{"compound": "MgCd7O8", "space_group": "P3m1", "method": "r²SCAN", "highest principal lattice thermal conductivity (LTC) at 300 K from an r2SCAN phonon BTE calculation [W/(m·K)]": 7.75, "r2SCAN lattice thermal conductivity for 50 nm grains normalized to the bulk value at 300 K [%]": 56.9}
{"compound": "CdRh2S4", "space_group": "Fd-3m", "method": "r²SCAN", "highest principal lattice thermal conductivity (LTC) at 300 K from an r2SCAN phonon BTE calculation [W/(m·K)]": 17.61}
{"compound": "CaMg2Bi2", "space_group": "P-3m1", "method": "r²SCAN", "highest principal lattice thermal conductivity (LTC) at 300 K from an r2SCAN phonon BTE calculation [W/(m·K)]": 4.92}
{"compound": "SrTi2O5", "space_group": "C2", "method": "r²SCAN", "highest principal lattice thermal conductivity (LTC) at 300 K from an r2SCAN phonon BTE calculation [W/(m·K)]": 2.55}
{"compound": "MgHg2Te3", "space_group": "Cc", "method": "r²SCAN+rVV10", "highest principal lattice thermal conductivity (LTC) at 300 K from an r2SCAN phonon BTE calculation [W/(m·K)]": 0.50}
{"compound": "AlN", "method": "r²SCAN", "highest principal lattice thermal conductivity (LTC) at 300 K from an r2SCAN phonon BTE calculation [W/(m·K)]": 341.64}
{"compound": "CdInPSe", "space_group": "R3m", "method": "r²SCAN", "highest principal lattice thermal conductivity (LTC) at 300 K from an r2SCAN phonon BTE calculation [W/(m·K)]": 11.08}
{"compound": "Ca3(BO3)P", "space_group": "P63/mmc", "method": "r²SCAN+rVV10", "highest principal lattice thermal conductivity (LTC) at 300 K from an r2SCAN phonon BTE calculation [W/(m·K)]": 4.10}
{"compound": "ZnInAsTe", "space_group": "Pmm2", "system": "temperature: 300", "method": "r²SCAN", "highest principal lattice thermal conductivity (LTC) at 300 K from an r2SCAN phonon BTE calculation [W/(m·K)]": 10.26, "mean κ_lat at 300 K with no phonon–isotope scattering (r2SCAN phonon BTE) [W/(m·K)]": 9.23, "relative weight of four-phonon processes in the scattering of heat-conducting phonons at 300 K (r2SCAN Boltzmann transport) [%]": 14.2, "phonon MFP at 50% of cumulative κ_L at 300 K from the Boltzmann transport equation with r2SCAN [nm]": 95.3, "aa component of the lattice thermal conductivity tensor at 300 K (BTE with r2SCAN force constants) [W/(m·K)]": 9.16, "r2SCAN lattice thermal conductivity κ_L in the b direction at 300 K from the phonon Boltzmann equation [W/(m·K)]": 10.26}
{"compound": "Cd5Te4S", "space_group": "R3m", "method": "r²SCAN+rVV10", "highest principal lattice thermal conductivity (LTC) at 300 K from an r2SCAN phonon BTE calculation [W/(m·K)]": 3.17, "gain in phonon thermal conductivity at 300 K on removing isotope scattering (r2SCAN with a dispersion correction) [%]": 0.9}
{"compound": "CaSc2Te4", "space_group": "C2/m", "system": "temperature: 300", "method": "r²SCAN+rVV10", "highest principal lattice thermal conductivity (LTC) at 300 K from an r2SCAN phonon BTE calculation [W/(m·K)]": 5.10, "mean κ_lat at 300 K with no phonon–isotope scattering (r2SCAN phonon BTE) [W/(m·K)]": 3.80, "relative weight of four-phonon processes in the scattering of heat-conducting phonons at 300 K (r2SCAN Boltzmann transport) [%]": 6.2, "phonon MFP at 50% of cumulative κ_L at 300 K from the Boltzmann transport equation with r2SCAN [nm]": 41.1, "aa component of the lattice thermal conductivity tensor at 300 K (BTE with r2SCAN force constants) [W/(m·K)]": 2.30, "r2SCAN lattice thermal conductivity κ_L in the b direction at 300 K from the phonon Boltzmann equation [W/(m·K)]": 5.10}
{"compound": "Mg4Se3S", "space_group": "R3m", "method": "r²SCAN", "highest principal lattice thermal conductivity (LTC) at 300 K from an r2SCAN phonon BTE calculation [W/(m·K)]": 18.98}
{"compound": "MgIn2N2", "space_group": "R-3m", "method": "r²SCAN", "highest principal lattice thermal conductivity (LTC) at 300 K from an r2SCAN phonon BTE calculation [W/(m·K)]": 9.87}
{"compound": "chalcopyrite BeSnAs2", "method": "r²SCAN", "highest principal lattice thermal conductivity (LTC) at 300 K from an r2SCAN phonon BTE calculation [W/(m·K)]": 26.69}
{"compound": "monoclinic CaGa2O4", "method": "r²SCAN", "highest principal lattice thermal conductivity (LTC) at 300 K from an r2SCAN phonon BTE calculation [W/(m·K)]": 2.45}
{"compound": "Ca2GeSiN4", "space_group": "Pc", "method": "r²SCAN", "highest principal lattice thermal conductivity (LTC) at 300 K from an r2SCAN phonon BTE calculation [W/(m·K)]": 16.53}
{"compound": "GaNbO4", "space_group": "C2/m", "method": "r²SCAN", "highest principal lattice thermal conductivity (LTC) at 300 K from an r2SCAN phonon BTE calculation [W/(m·K)]": 11.10}
{"compound": "Ag2O3", "space_group": "Fdd2", "method": "r²SCAN", "highest principal lattice thermal conductivity (LTC) at 300 K from an r2SCAN phonon BTE calculation [W/(m·K)]": 33.57}
{"compound": "orthorhombic Ca2Si", "method": "r²SCAN", "highest principal lattice thermal conductivity (LTC) at 300 K from an r2SCAN phonon BTE calculation [W/(m·K)]": 2.54}
{"compound": "Al2SnTe", "space_group": "I-42d", "method": "r²SCAN+rVV10", "highest principal lattice thermal conductivity (LTC) at 300 K from an r2SCAN phonon BTE calculation [W/(m·K)]": 19.31}
{"compound": "CaMgZnAs2", "space_group": "P3m1", "method": "r²SCAN", "highest principal lattice thermal conductivity (LTC) at 300 K from an r2SCAN phonon BTE calculation [W/(m·K)]": 4.81}
{"compound": "ullmannite-type BiIrTe", "method": "r²SCAN", "highest principal lattice thermal conductivity (LTC) at 300 K from an r2SCAN phonon BTE calculation [W/(m·K)]": 12.17}
{"compound": "Gd3GaO", "space_group": "Pnma", "system": "temperature: 300", "method": "r²SCAN", "remark": "without scattering by electrons or spins; metallic, and in good metals electrons carry most of the heat; the lattice part leaves out scattering by electrons, so may be too high", "highest principal lattice thermal conductivity (LTC) at 300 K from an r2SCAN phonon BTE calculation [W/(m·K)]": 2.47, "mean κ_lat at 300 K with no phonon–isotope scattering (r2SCAN phonon BTE) [W/(m·K)]": 2.17, "aa component of the lattice thermal conductivity tensor at 300 K (BTE with r2SCAN force constants) [W/(m·K)]": 2.03, "r2SCAN lattice thermal conductivity κ_L in the b direction at 300 K from the phonon Boltzmann equation [W/(m·K)]": 2.47, "c-axis lattice thermal conductivity at 300 K from the Boltzmann transport equation with r2SCAN [W/(m·K)]": 1.97}
{"compound": "BaPd2S4", "space_group": "P21/m", "method": "r²SCAN", "highest principal lattice thermal conductivity (LTC) at 300 K from an r2SCAN phonon BTE calculation [W/(m·K)]": 3.69, "κ_L(isotopically pure)/κ_L(natural) − 1 (r2SCAN, 300 K) [%]": 2.0}